First-principles data

We ran HSE06 on the (010) surface of Na2US3 (C2/m) (11.9 Å film) and found that its maximum atom-resolved spin moment is 1.872 μ_B.
We ran HSE06 on a neutral Mn-on-Se antisite defect in MnNiSe2O8 (P-3m1) (36 atoms per supercell) (remark: not the ground state; doubtful) and found that its maximum atom-resolved spin moment is 4.626 μ_B.